| formula | system | theory | remark | result |
|---|---|---|---|---|
| isolated Si⁰–W⁰ atom pair | lowest electronic state found, relative to the separated-atom limit | scalar-relativistic CCSD(T) | not checked against measurements; lacks spin-orbit coupling, which matters here | two-body interaction energy at 0.9 Å separation 186.6 eV; two-body interaction energy at 1 Å separation 118.5 eV; two-body interaction energy at 1.1 Å separation 75.15 eV; two-body interaction energy at 1.3 Å separation 30.40 eV; two-body interaction energy at 1.4 Å separation 18.76 eV; two-body interaction energy at 1.5 Å separation 11.11 eV |
| isolated Al⁰–I⁰ atom pair | lowest electronic state found, relative to the separated-atom limit | scalar-relativistic Hartree-Fock | not checked against measurements | two-body interaction energy at 0.6 Å separation 780.6 eV; two-body interaction energy at 0.7 Å separation 482.9 eV; two-body interaction energy at 0.8 Å separation 298.4 eV; two-body interaction energy at 0.9 Å separation 189.4 eV; two-body interaction energy at 1 Å separation 125.0 eV; two-body interaction energy at 1.1 Å separation 85.45 eV |
| an isolated pair of neutral N and Ta atoms | lowest electronic state found, relative to the separate atoms | scalar-relativistic Hartree-Fock | not checked against measurements; lacks spin-orbit coupling, which matters here | two-body interaction energy at 1.4 Å separation 1.377 eV; two-body interaction energy at 1.5 Å separation -0.726 eV |
| isolated Co⁰–Zn⁰ atom pair | lowest electronic state found, relative to the separated-atom limit | scalar-relativistic r2SCAN | not checked against measurements | two-body interaction energy at 0.25 Å separation 8538.3 eV; two-body interaction energy at 0.3 Å separation 5533.7 eV; two-body interaction energy at 0.35 Å separation 3795.1 eV; two-body interaction energy at 0.4 Å separation 2582.7 eV; two-body interaction energy at 0.45 Å separation 1768.6 eV; two-body interaction energy at 0.5 Å separation 1242.9 eV |
| isolated Ne⁰–Co⁰ atom pair | lowest electronic state found, relative to the separated-atom limit | scalar-relativistic MP2 | not checked against measurements | two-body interaction energy at 2 Å separation 0.577 eV; two-body interaction energy at 2.2 Å separation 0.315 eV; two-body interaction energy at 2.4 Å separation 0.184 eV; two-body interaction energy at 2.6 Å separation 0.106 eV |
| an isolated pair of neutral Mg and Ti atoms | lowest electronic state found, relative to the separate atoms | scalar-relativistic r2SCAN | not checked against measurements; r2SCAN's free Ti atom has a configuration that isn't the lowest in CCSD(T) | two-body interaction energy at 1.4 Å separation 13.84 eV; two-body interaction energy at 1.5 Å separation 9.965 eV; two-body interaction energy at 1.6 Å separation 7.133 eV; two-body interaction energy at 1.8 Å separation 3.679 eV; two-body interaction energy at 2 Å separation 1.805 eV; two-body interaction energy at 2.2 Å separation 0.629 eV |
| isolated P⁰–Sc⁰ atom pair | lowest electronic state found, relative to the separated-atom limit | scalar-relativistic CCSD(T) | not checked against measurements | two-body interaction energy at 0.5 Å separation 720.9 eV; two-body interaction energy at 0.6 Å separation 436.1 eV; two-body interaction energy at 0.7 Å separation 286.3 eV; two-body interaction energy at 0.8 Å separation 189.2 eV; two-body interaction energy at 0.9 Å separation 120.8 eV; two-body interaction energy at 1 Å separation 76.05 eV |
| isolated Ba⁰–Pb⁰ atom pair | lowest electronic state found, relative to the separated-atom limit | scalar-relativistic r2SCAN | not checked against measurements | two-body interaction energy at 0.9 Å separation 611.6 eV; two-body interaction energy at 1 Å separation 390.4 eV; two-body interaction energy at 1.1 Å separation 254.0 eV |
| isolated Cs⁰–Re⁰ atom pair | lowest electronic state found, relative to the separated-atom limit | scalar-relativistic ωB97M-V | not checked against measurements; lacks spin-orbit coupling, which matters here | two-body interaction energy at 2 Å separation 5.031 eV; two-body interaction energy at 2.2 Å separation 2.463 eV; two-body interaction energy at 2.4 Å separation 1.156 eV; two-body interaction energy at 2.6 Å separation 0.448 eV; two-body interaction energy at 2.8 Å separation 0.054 eV; two-body interaction energy at 3 Å separation -0.143 eV |
| an isolated pair of neutral Mn and Kr atoms | lowest electronic state found, relative to the separate atoms | scalar-relativistic LDA | not checked against measurements | two-body interaction energy at 0.6 Å separation 837.1 eV; two-body interaction energy at 0.7 Å separation 497.7 eV; two-body interaction energy at 0.8 Å separation 300.8 eV; two-body interaction energy at 0.9 Å separation 183.0 eV; two-body interaction energy at 1 Å separation 114.9 eV; two-body interaction energy at 1.1 Å separation 74.16 eV |
| isolated Na⁰–Mn⁰ atom pair | lowest electronic state found, relative to the separated-atom limit | scalar-relativistic ωB97M-V | not checked against measurements | two-body interaction energy at 0.45 Å separation 777.3 eV; two-body interaction energy at 0.5 Å separation 562.5 eV; two-body interaction energy at 0.6 Å separation 318.6 eV; two-body interaction energy at 0.7 Å separation 197.8 eV; two-body interaction energy at 0.8 Å separation 129.6 eV; two-body interaction energy at 0.9 Å separation 85.46 eV |
| isolated Ge⁰–W⁰ atom pair | lowest electronic state found, relative to the separated-atom limit | scalar-relativistic LDA | not checked against measurements | two-body interaction energy at 0.8 Å separation 464.8 eV; two-body interaction energy at 0.9 Å separation 281.1 eV |